DD-RSH-CAM gives V_O in BaSm2PtO5 (space group P4/mbm) (site 2b at 0 0 0.5) (remark: further charges may be stable; 4f levels left out) an E(+2/0) - E_VBM of 2.55 eV and an E_CBM - E(+2/0) of 2.30 eV.
DFT-HSE06 predicts that H_i in yttrium vanadate (space group Cmcm) has an E(+1/0) - E_VBM of 3.22 eV and an E_CBM - E(+1/0) of 1.66 eV.